{"compound": "ZrF₄ (amorphous)", "system": "reaction Zr(NMe2)2* + 2 F* → Zr vacancy + ZrF2(NMe2)2(g) at a top Zr atom (originally bonded to 6 F), in-plane supercell area: 1.39 nm2", "method": "ωB97M-V//r²SCAN+rVV10", "remark": "not checked against measurements; a state may be metastable; one site of one small amorphous model", "E_des(etch product) [eV]": 3.41}
{"compound": "a-InGaO (In:Ga = 1:2)", "system": "Ga atom (bonded to 4 O; 2.50 Å from the defect) at interstitial H (charge -1; as a hydroxyl; nearest metals Ga at 2.4 Å, Ga at 2.4 Å, Ga at 2.5 Å, In at 2.6 Å and Ga at 3.1 Å)", "method": "r²SCAN", "remark": "not checked against measurements; a learned potential made the glass; metals trap two of the electrons, and in HSE06 such forms are almost never as stable as charge +1; includes a lasting rearrangement of the glass; without the cell's charged background, about 0.2 eV higher per unit of positive charge; with the core hole its sign may differ", "Ga 1s binding energy shift in the initial-state approximation, relative to the Ga mean in the pristine film [eV]": 0.04, "initial-state gallium 1s core-electron binding energy minus that of the same atom without the defect [eV]": 0.20}
{"compound": "pristine Ir(111)", "system": "ordered monolayer of the amine C10H6F17N (R-NH2 → RNH2*, R = 1H,1H,2H,2H-perfluorodecyl), 3.14 × 10¹⁴ molecules/cm², 2 per cell", "method": "rev-vdW-DF2", "remark": "this kind of calculation missed its lab check; such tilts were far too large", "tail tilt ⟨θ⟩ from the surface normal [°]": 37.5}
{"compound": "O3 adsorbed on hydroxylated monoclinic ZrO2(001), with 7.5 bridging OH per nm²", "system": "coverage 0.93 per nm², intact", "method": "r²SCAN+rVV10", "minimum O-Zr distance between adsorbate O and surface Zr [Å]": 2.47, "minimum H-bond length, surface O-H···O (H···acceptor distance) [Å]": 2.15, "largest change in O-O bond length on adsorption [Å]": 0.040}
{"compound": "GaSe-prototype AlS (one layer) over a polar α-In₂Se₃-prototype Ga₂S₃ monolayer", "system": "1×1 on 1×1 cells, the polar layer strained to fit", "method": "r²SCAN+rVV10", "remark": "not checked against measurements", "biaxial strain of the α-In2Se3-type Ga2S3 layer [%]": -0.99, "magnitude of the dipole-induced potential step across an isolated α-In₂Se₃-type Ga₂S₃ layer on this lattice [V]": 1.626, "biaxial strain of the GaSe-type AlS layer [%]": 0.00}
{"compound": "rutile TiO2", "space_group": "P42/mnm", "system": "Ta on Ti's site, charge 0, spin 1/2, about C2v symmetry, nucleus: Ti with 6 O at 1.86 to 2.03 Å, 2.86 Å from the atom with the most spin, the lower in isotropic coupling's size of 2 such", "method": "HSE06", "remark": "hardly checked against measurements for such a metal; the defect's images may have set the spin's place; much of the isotropic part may be the PAW potential's error; the orbital term is left out, and may be large", "⁴⁷Ti isotropic hyperfine coupling constant [MHz]": 1.37}
{"compound": "the gas-phase ion-pair formation e⁻ + BCl2(hfac) → BCl2⁺ + hfac⁻ + e⁻", "system": "hfac: hexafluoroacetylacetonato", "method": "ωB97M-V//ωB97X-D3(BJ)", "remark": "not checked against measurements", "thermodynamic threshold energy at 0 K [eV]": 8.76}
{"compound": "polar o-HfO₂ with 6.25% of the cations replaced by Sc and 1.56% of the O sites left vacant as compensation", "system": "coherent with the (001) plane of the polar phase at +3% biaxial strain, in its own most stable orientation, one SQS supercell (Hf₃₀Sc₂O₆₃)", "method": "GGA-PBEsol", "remark": "not checked against measurements", "energy relative to the polar orthorhombic Pca2_1 film [meV per formula unit]": -24.2}
{"compound": "subsurface interstitial S under the Si-terminated PtSi(011) surface", "system": "axes b < a < c, 1.3 S atoms/nm², most stable site up to 2.37 Å deep", "method": "rev-vdW-DF2", "remark": "this method missed its lab check on pure metals; a host atom moved far off its site; metastable, as a structure with a displaced host atom lies lower", "sulfur absorption energy from H₂S gas with release of H₂ gas (positive = endothermic) [eV]": 2.86, "relative energy vs. surface S [eV]": 3.84}
{"compound": "WO₃(001) (monoclinic, clean surface)", "system": "ordered monolayer of the carboxylic acid C8H8O2 (R-COOH → RCOO* + H*, R = benzyl, H* on a surface anion), 3.69 × 10¹⁴ molecules/cm², 2 per cell", "method": "BEEF-vdW on rev-vdW-DF2 geometries", "remark": "not checked against measurements; protons moved, so the layer isn't quite the equation's product", "monolayer formation energy per molecule from the uncoated substrate and the vapor (negative values favorable) [eV]": -1.16}
{"compound": "α-quartz silica", "space_group": "P3₂21", "system": "germanium–sulfur defect pair (GeSi–SO), charge +1, spin 1/2, about C1 symmetry, nucleus: S with 1 Si at 2.18 Å and 1 Ge at 2.25 Å, part of the defect and with the most spin", "method": "r²SCAN on HSE06 geometries", "remark": "the isotropic part lacks core polarization", "isotropic ³³S hyperfine constant [MHz]": 53.9, "b(³³S) [A∥ = a + 2b] [MHz]": 77.3}
{"compound": "orthorhombic zirconium disilicide (ZrSi₂)", "space_group": "Cmcm", "system": "interstitial chromium atom (Crᵢ)", "method": "PBEsol on r²SCAN geometries", "remark": "not checked against measurements", "dissolution energy of Cr, referenced to bulk Cr [eV]": 0.44}
{"compound": "a-InGaO (In:Ga = 3:1)", "system": "O atom (bonded to 2 In and 2 Ga; 2.90 Å from the defect) at an O vacancy (charge +2; the missing O was bonded to 4 In; nearest metals In at 2.5 Å, In at 2.6 Å, In at 2.7 Å, In at 2.8 Å and Ga at 2.9 Å)", "method": "r²SCAN", "remark": "not checked against measurements; a learned potential made the glass; without the cell's charged background, about 0.2 eV higher per unit of positive charge; with the core hole its sign may differ", "O 1s binding energy shift in the initial-state approximation, relative to the O mean in the pristine film [eV]": 0.23, "initial-state oxygen 1s core-electron binding energy minus that of the same atom without the defect [eV]": 0.22}
{"compound": "SiO2 on Si3N4", "system": "N atom (bonded to 4 Si at 1.84 to 2.01 Å; 4.4 Å from the defect's centre; 5.3 Å into the amorphous Si3N4 from the other interface) at an N vacancy (charge +1; 6.2 Å into the amorphous Si3N4 from the interface) in a stack", "method": "r²SCAN ΔSCF on HSE06 geometries", "remark": "atoms' shifts narrowly missed their lab check; one small model of the interface", "N 1s XPS peak shift toward higher binding energy from the average position inside the amorphous Si₃N₄ before the defect is introduced [eV]": 1.93}
{"compound": "amorphous In-Ga-Zn oxide (In:Ga:Zn = 2:1:3)", "system": "H atom (of a hydroxyl; nearest O at 0.981 and 2.13 Å; its O has Zn at 2.06 Å (which has 4 O), In at 2.28 Å (5 O), In at 2.38 Å (5 O)) at interstitial H (charge +1; as a hydroxyl; nearest metals Zn at 2.4 Å, In at 2.7 Å, In at 2.7 Å, Zn at 2.9 Å and Zn at 3.0 Å)", "method": "r²SCAN", "remark": "such values missed their lab check, which had only other elements; a learned potential made the glass", "C_Q (e²qQ/h) of ²H [MHz]": 0.252, "quadrupolar asymmetry": 0.04}
{"compound": "amorphous multicomponent oxide with In, Ga and Zn cations in a mole ratio of 1:3:2", "system": "O atom (neighbours Zn at 1.93 Å (which has 5 O), Ga at 1.94 Å (3 O), Zn at 2.10 Å (4 O), Zn at 2.10 Å (4 O); 3.27 Å from the defect) at an O vacancy (charge 0; the missing O was bonded to 2 Ga and 2 Zn; nearest metals Zn at 1.5 Å, Ga at 1.5 Å, Zn at 2.3 Å, Ga at 2.3 Å and Ga at 3.5 Å)", "method": "HSE06 on r²SCAN geometries", "remark": "such values missed their lab check; a learned potential made the glass", "C_Q(¹⁷O) [MHz]": 2.95, "quadrupolar asymmetry": 0.55}
{"compound": "the reaction cyclo[CH(SiI2)CHCHCHCH]* → (Cp)* + SiI2* on Ni/Si-terminated NiSi(010) (axes b < a < c)", "method": "harmonic transition-state theory on RPBE//rev-vdW-DF2", "remark": "a bond is so stretched that an adsorbate may be little more than its pieces; the barrier may be far too high, as the path may not begin at the reactant's lowest pose", "log10 of the forward rate constant in s⁻¹ at 200 °C": 4.4, "log10 of the forward rate constant in s⁻¹ at 300 °C": 5.9, "log10 of the forward rate constant in s⁻¹ at 400 °C": 7.0}
{"compound": "Hf-substituted α-Ga₂O₃ (R-3c, 1.56% Hf on the Ga site, 6.5×10²⁰ cm⁻³)", "system": "neutral dopants in a periodic supercell, undoped r2SCAN lattice parameters, without SOC", "method": "r²SCAN", "remark": "the same calculation in HSE06 missed its lab check", "E_F relative to the VB edge [eV]": 4.433, "m*_e,opt [m_0]": 0.378, "unscreened Drude plasma energy [eV]": 1.54}
{"compound": "a-GaZnO (Ga:Zn = 5:1)", "system": "O atom (of a hydroxyl; neighbours Ga at 2.08 Å (which has 6 O), Zn at 2.08 Å (3 O), Ga at 2.18 Å (5 O); H at 0.997 Å; 1.0 Å from the defect) at interstitial H (charge -1; as a hydroxyl; nearest metals Zn at 2.2 Å, Ga at 2.6 Å, Ga at 2.7 Å, Ga at 2.8 Å and Ga at 2.9 Å)", "method": "r²SCAN", "remark": "not checked against measurements; a learned potential made the glass; metals trap two of the electrons; includes a lasting rearrangement of the glass; without the cell's charged background, about 0.2 eV higher per unit of positive charge; with the core hole its sign may differ", "O 1s binding energy shift in the initial-state approximation, relative to the O mean in the pristine film [eV]": 0.16, "initial-state oxygen 1s core-electron binding energy minus that of the same atom without the defect [eV]": 0.48}
{"compound": "beta-gallium oxide", "space_group": "C2/m", "system": "iron–sulfur defect pair (FeGa–SO), global-minimum configuration found for each charge state", "method": "HSE06", "remark": "the supercell may bias an open shell's anisotropy; not checked against measurements", "lowest principal value of the elastic dipole tensor for q = -1, E_F = E_VBM (positive = expansive) [eV]": 13.9, "middle eigenvalue of the elastic dipole tensor, charge state -1, E_F at the valence band maximum (positive for lattice expansion) [eV]": 17.5, "largest eigenvalue of the defect force-dipole tensor at charge -1, with the Fermi level at the valence band edge (positive when the defect expands the lattice) [eV]": 22.6}
{"compound": "monoclinic HfO2", "space_group": "P21/c", "system": "Nb on Hf's site next to Zr on Hf's site, charge 0, spin 1/2, about C1 symmetry, nucleus: Hf with 7 O at 2.05 to 2.25 Å, 3.45 Å from the atom with the most spin", "method": "DD-PBE0 on HSE06 geometries", "spin density integrated over the atom's Voronoi cell [electrons]": 0.004}
{"compound": "W on Zn's site with added H near the interface of amorphous Al2O3 on amorphous InGaZn4O7", "system": "0.0 Å into the amorphous Al2O3 from interface 1", "method": "HSE06", "remark": "one site in one model; one charge is only metastable; the passivant doesn't stay bonded at the defect; includes a wider rearrangement of the stack; its depth differs with its charge; this method missed its lab check", "trap energy E_T − E_V for the +2/+1 transition, with respect to the a-InGaZn₄O₇ valence band [eV]": 3.72}
{"compound": "Al(CH₃)₂ on Al/Co-terminated CoAl(110) with 6.6 preadsorbed Cl atoms/nm²", "system": "periodic surface cell of 0.91 square nanometres", "method": "r²SCAN+rVV10//rev-vdW-DF2", "remark": "the same calculation in rev-vdW-DF2 missed its lab check on clean surfaces; the slab's lower magnetic state isn't used", "E_form (ref. Al(s), CH₄(g), H₂(g)) [eV]": 0.01}
{"compound": "amorphous Si₃N₄ slab terminated by NH₂ (4.3 nm⁻²) and NH (4.3 nm⁻²)", "system": "C atom (in C11H20O2; bonded to 3 H and C; one of 6 alike) of reacted 2,2,6,6-tetramethyl-3,5-heptanedione (enol) (inserted into a surface Si-N bond), at a coverage of 0.43/nm²", "method": "r²SCAN+rVV10", "remark": "one small patch, and a learned potential made the glass; the surface is metastable, as it has a lower form; other products may be lower", "shortest C–H bond [Å]": 1.09, "largest bond length d(C–H) [Å]": 1.10, "carbon–carbon bond length [Å]": 1.53, "Δz above the uppermost heavy atom of the adsorbate-free surface [Å]": 0.6}